Crystal & Case & Method & Remark & Arithmetic mean of the F-Si ICOHP over added F atoms bonded to 1 Si [eV] & ICOBI bond index of the F–Si bonds, averaged over added F with Si coordination number 1 \\
\hline
4H-SiC(0001), with one H on each top Si atom, after replacing 6.1 H per nm² by F & 0.98 nm² cell & r²SCAN+rVV10 & from a provisional projection; on the hexagonally stacked one of this polytype's two terraces & -8.80 & 0.67 \\
H-passivated Si(111) slab, one H per top Si atom, with 1.7 HF per square nanometre adsorbed on it & 1.15 nm² cell & r²SCAN+rVV10 & a rebuilt layer, which a real surface needn't reach; from a provisional projection & -8.30 & 0.67 \\